{"compound": "GeSiCSn", "space_group": "Pmm2, no. 25", "system": "at 1.5 gigapascals", "method": "revPBE", "average DOS within approximately ±0.2 eV of the Fermi level [states/eV per atom]": 0.249, "Fermi velocity averaged over the Fermi surface [10⁵ m/s]": 8.771}
{"compound": "Ni4N", "space_group": "Pm-3m", "system": "+1% biaxial strain in the (110) plane", "method": "GGA-PBEsol", "average DOS within approximately ±0.2 eV of the Fermi level [states/eV per atom]": 1.542, "spin polarisation in the vicinity of the Fermi level [%]": -47.69, "maximum atom-resolved spin moment [Bohr magnetons]": 0.667, "E_strain [meV atom⁻¹]": 1.579, "⟨σ∥⟩ (tension positive) [GPa]": 2.922}
{"compound": "Hf2ZrGe3N8", "space_group": "P1, no. 1", "method": "r²SCAN+D3(BJ)-ATM", "remark": "doubtful: it includes the strain energy of another functional's geometry", "E_f [eV atom⁻¹]": -0.82}
{"compound": "WTiSi4", "space_group": "C2/m, no. 12", "method": "BLYP", "mean atomic volume [Å³ per atom]": 14.8}
{"compound": "SrSnO2", "space_group": "P21/m, no. 11", "system": "applied [001]–[010] shear of +1.5%", "method": "GGA-PBE", "mh* (harmonic average over directions) [m_0]": 2.832}
{"compound": "ordered NiGe0.25Si0.75", "space_group": "P21, no. 4", "method": "GGA-PBE", "E_f [eV atom⁻¹]": -0.33}
{"compound": "In2NiF5", "space_group": "Cmcm, no. 63", "method": "PBE+U", "mean atomic volume [Å³ per atom]": 14.9}
{"compound": "AlCu", "space_group": "P-1, no. 2", "method": "r²SCAN", "average DOS within approximately ±0.2 eV of the Fermi level [states/eV per atom]": 0.209}